Calculated properties

We ran r2SCAN on substitutional Sb at the Σ5(310)[001] symmetric tilt grain boundary in fcc Cu (0 K tensile test normal to the GB at fixed cross section, one Sb solute per 0.20 nm² of GB, bicrystal model with 40 sites, 3.6 Å smallest width and 12 Å GB spacing, elongation relative to the clean bicrystal, tension positive) and found that its σ_n at ε = 16.5% is 12.9 GPa and its σ_n at ε = 17.25% is 12.9 GPa.
When splitting of CCCHO* into co-products HCO* and C2* on the (111) face of molybdenum is calculated with harmonic transition-state theory on rev-vdW-DF2 (remark: this method missed its lab check on barriers), the log10 k_fwd (s⁻¹) at 200 °C is 9.6, the log10 k_fwd (s⁻¹) at 300 °C is 10.2, the log10 k_fwd (s⁻¹) at 400 °C is 10.6 and the log10 of the reverse rate coefficient in s⁻¹ per surface site at 300 °C, for unit coverages of the reacting species is 9.4.
When an O atom (neighbours Ga at 1.84 Å (which has 5 O), Ga at 2.09 Å (4 O), Ga at 2.21 Å (6 O), In at 2.27 Å (5 O); 2.27 Å from the defect) at an O vacancy (charge +1; the missing O was bonded to 3 Ga; nearest metals Ga at 1.8 Å, Ga at 2.0 Å, Ga at 2.2 Å, Ga at 3.1 Å and Zn at 3.1 Å) in amorphous oxide with a metal composition of In:Ga:Zn = 1:4:1 is calculated with r2SCAN (remark: a learned potential made the glass; it may ionize in a larger cell; this form is never the stable one in HSE06), the spin-up minus spin-down s-electron count in the atomic PAW sphere is 0.010 electrons and the p-orbital spin population in the atom's PAW sphere is 0.058 electrons.
When an isolated ZrO₂(111) slab of 5 cation planes built from the cubic P-43m phase (2 H₂O adsorbed on each surface per 45 Å² cell) is calculated with r2SCAN+rVV10 (remark: not checked against measurements; the film left that phase as it relaxed, and what it became depends on the search; sensitive to the arrangement of H), the deviation of the cation interplanar spacing d_1,2 from its bulk value (planes indexed from the higher-vacuum-level surface) is 4.1 %, the deviation of the cation interplanar spacing d_2,3 from its bulk value (planes indexed from the higher-vacuum-level surface) is 1.9 %, the deviation of the cation interplanar spacing d_3,4 from its bulk value (planes indexed from the higher-vacuum-level surface) is 1.5 % and the deviation of the cation interplanar spacing d_4,5 from its bulk value (planes indexed from the higher-vacuum-level surface) is 1.8 %.
When the gas-phase dissociative electron attachment e⁻ + MoH2Cl → MoHCl + H⁻ is calculated with r2SCAN-D4//ωB97X-D3(BJ) (remark: not checked against measurements), the thermochemical threshold at 0 K is 1.80 eV.
We ran LAK on r2SCAN geometries on an O atom (bonded to 2 In and 1 Zn; 2.62 Å from the defect) at interstitial H (charge -1; as H on metal; nearest metals Ga at 1.8 Å, In at 2.1 Å, Zn at 2.6 Å, Zn at 2.7 Å and In at 3.0 Å) in amorphous oxide with a metal composition of In:Ga:Zn = 2:1:1 (remark: such values missed their lab check; a learned potential made the glass; usually not the lowest form at this charge) and found that its ¹⁷O QCC (C_Q) is 5.76 MHz.
We ran HSE06 (relaxed in HSE06) + transition-state theory with r2SCAN prefactors on interstitial H in amorphous In-Zn oxide (In:Zn = 1:2) (mean over sites) (remark: a learned potential made the glass; not checked against measurements; in r2SCAN it would probably ionise first at some sites; a larger cell would probably lower r2SCAN's barrier at some sites) and found that its log₁₀ Γ (Γ in s⁻¹), minimum-barrier H hop between metal sites, charge -1, T = 100 °C is 3.8, its log₁₀ Γ (Γ in s⁻¹), minimum-barrier H hop between metal sites, charge -1, T = 250 °C is 6.4 and its log₁₀ Γ (Γ in s⁻¹), minimum-barrier H hop between metal sites, charge -1, T = 400 °C is 7.9.
We ran r2SCAN on Hᵢ in titanium trialuminide (I4/mmm, #139) (energetically preferred site, H with 1 Ti and 4 Al neighbors, referenced to H₂ gas) (remark: not checked against measurements) and found that its heat of solution without zero-point correction is 0.14 eV and its solution energy E_sol including zero-point energy is 0.18 eV.
We ran harmonic transition-state theory on rev-vdW-DF2 on Al(C₂H₅)Cl* → AlCl* + C₂H₅* on Al/Co-terminated CoAl(110) (remark: this method missed its lab check on barriers) and found that its log10 k_fwd (s⁻¹) at 200 °C is 8.2, its log10 k_fwd (s⁻¹) at 300 °C is 8.8, its log10 k_fwd (s⁻¹) at 400 °C is 9.2 and its log10 of the reverse rate coefficient in s⁻¹ per surface site at 300 °C, for unit coverages of the reacting species is 7.5.
We ran harmonic transition-state theory on rev-vdW-DF2 on the surface reaction Ta(NH₂)Br₃(ads) + H(ads) → Ta(NH₂)Br₂(ads) + HBr(ads) on N-terminated ε-TaN(10-11) (remark: this method missed its lab check on barriers; the surface itself rearranges; only an estimate, as no saddle converged) and found that its log10 of the forward rate constant in site⁻¹ s⁻¹ at 200 °C and unit coverages is -49.4, its log10 of the forward rate constant in site⁻¹ s⁻¹ at 300 °C and unit coverages is -38.4, its log10 of the forward rate constant in site⁻¹ s⁻¹ at 400 °C and unit coverages is -30.6 and its log10 of the reverse rate coefficient in s⁻¹ per surface site at 300 °C, for unit coverages of the reacting species is -21.0.
When an isolated He⁰–La⁰ atom pair (lowest state found, classical two-body scattering using the repulsive portion of V(R), COM collision energy) is calculated with scalar-relativistic ωB97M-V (remark: not checked against measurements), the momentum-transfer cross section at 100 eV is 1.97 Å², the momentum-transfer cross section at 300 eV is 0.990 Å², the momentum-transfer cross section at 1000 eV is 0.392 Å² and the momentum-transfer cross section at 3000 eV is 0.148 Å².
When Ce_Y in bixbyite yttria (at the 8a Wyckoff position with 6 O nearest neighbours, average distance 2.28 Å) is calculated with DD-RSH-CAM (remark: not checked against measurements), the emission linewidth at room temperature for hole capture by the 0 charge state is 0.78 eV.
We ran RPBE on the Σ5 (310)[001] symmetric tilt grain boundary in fcc Au (remark: not checked against measurements) and found that its work of separation (W_sep) is 1.02 J/m2.
When *Ir(CH₂CHCH₂)(CO)₃ + *O → *Ir(CO)₃ + *CH₂CH(CH₂)O on Ir(211) is calculated with rev-vdW-DF2 (remark: this method missed its lab check; the barrier may be far too high, as the path may not begin at the reactant's lowest pose; only an estimate, as no saddle converged; further bonds break past the saddle), the activation energy relative to the separately adsorbed reactants is 1.46 eV.
When out-diffusion of hydrogen at the (100) face of rhodium (from the most stable absorbed state of H at depth 2.15–4.3 Å to that at depth ≤ 2.15 Å, at 1.7 atoms/nm², tunneling ignored) is calculated with RPBE + harmonic transition-state theory on rescaled rev-vdW-DF2 geometries and vibrations, the decimal logarithm of the rate constant k in reciprocal seconds at 200 °C is 7.3, the decimal logarithm of the rate constant k in reciprocal seconds at 300 °C is 8.3 and the decimal logarithm of the rate constant k in reciprocal seconds at 400 °C is 9.0.
We ran HSE06-D3(BJ)//r2SCAN+rVV10 on the etch step (*Si)2(*SiH)Si(OCH3) + H2O(g) → (*Si)2Si(OCH3)(OH) + *SiH2 (H2O breaking the Si-Si dimer bond) on Si(100)(2×1) with two H atoms per dimer (one on each Si) (simulation cell of 1.18 nm²) (remark: r2SCAN+rVV10 missed its lab check on barriers) and found that its activation barrier relative to the adsorbed reactants is 1.38 eV, its barrier height relative to the separated reactants is 1.06 eV and its ΔE‡_rev is 1.97 eV.